DFT results

Al(N(CH3)2)Cl adsorbed on Al/Cu-terminated θ-CuAl2(101); optB88-vdW//rev-vdW-DF2 (remark: the same calculation in rev-vdW-DF2 missed its lab check); ΔE_form, energy zero set by solid Al and CH4, NH3, HCl and H2 gases: -1.19 eV
N vacancy near the heterointerface of Al0.5Ga0.5N grown pseudomorphically on GaN(0001), 4.2 Å into the GaN from interface 1, the Ga face, (0001), of GaN against Al0.5Ga0.5N, at a site bonded to 4 Ga, Fermi level at the VBM of GaN, against N2 molecules; r²SCAN (remark: one site in one model; not checked against measurements); formation energy (q = +3): 2.01 eV; formation energy (q = +2): 1.94 eV; formation energy (q = +1): 1.83 eV; formation energy (q = 0): 4.26 eV; formation energy (q = -1): 6.85 eV
Co(acac) adsorbed on Co/Si-terminated CoSi2(110), acac: acetylacetonate; r²SCAN+rVV10//rev-vdW-DF2 (remark: the same calculation in rev-vdW-DF2 missed its lab check); ΔE_form (ref. Co(s), CH4(g), H2O(g), H2(g)): 3.68 eV
SiH2I adsorbed on the mixed cobalt/silicon-terminated (100) face of CoSi already covered with 8.5 chlorine atoms per square nanometer, 1.17 nm² surface supercell; rev-vdW-DF2 (remark: this method missed its lab check on clean surfaces; the surface itself rearranges; the layer rearranges into a higher form than its reference, and a lower one may exist); formation energy taking SiH4(g), HI(g) and H2(g) as reference states: -0.52 eV; change in adsorbate binding energy from the clean surface (positive = weakened, negative = strengthened): 2.21 eV
adsorbed TaI on Al-terminated Al3Ta(110) carrying 9.3 pre-adsorbed C per nm², 1.4 nm² surface supercell; RPBE//rev-vdW-DF2 (remark: the same calculation in rev-vdW-DF2 missed its lab check on clean surfaces; the surface itself rearranges; the layer rearranges into a lower form than its reference; the layer has a lower arrangement that the search missed; the search may have missed a lower arrangement of the layer; may include a further rebuilding of the surface); formation energy relative to Ta(s), HI(g) and H2(g): -2.03 eV; change in adsorbate binding energy from the clean surface (positive = weakened, negative = strengthened): -1.97 eV
gallium vacancy near the interface of SiO2 with the two polar faces of GaN, 5.9 Å into GaN from interface 1, Ga-face (0001) GaN against SiO2, site bonded to 4 N, EF at the GaN VBM, μ_Ga from α-Ga; HISS (remark: one site in one model; not converged with the cell's size; an unsure charge correction; a hybrid's energy for a metal is a doubtful reference; not checked against measurements); formation energy (q = -2): 11.74 eV; formation energy (q = -3): 14.29 eV
interstitial H near SiO2 on Si-strained Si0.5Ge0.5(001), 5.4 Å into the amorphous SiO2 from interface 1, bonded to 1 O at charge +1, bonded to 1 Si at charge -1, Fermi level at the VBM of Si0.5Ge0.5, against H2 molecules; HISS (remark: one site in one model; not checked against measurements); formation energy (q = 0): 2.28 eV
CH3CHOH(ads) on PF3-precovered Ru(0001) with a PF3 areal density of 2.9 × 10^14 cm⁻², 1.02 nm² surface supercell; rev-vdW-DF2 (remark: this method missed its lab check on clean surfaces); formation energy taking CH4(g), H2O(g) and H2(g) as reference states: 1.15 eV; change in adsorbate binding energy from the clean surface (positive = weakened, negative = strengthened): -0.08 eV